{"compound": "H3OBr", "system": "two-dimensional (2D) nanosheet", "method": "MS-B86bl", "remark": "doubtful", "electron affinity [eV]": 2.45}
{"compound": "monoclinic CoVO4(100) slab", "space_group": "C2/m", "system": "5.5 Å thick film", "method": "BEEF-vdW", "ionization energy [eV]": 7.50}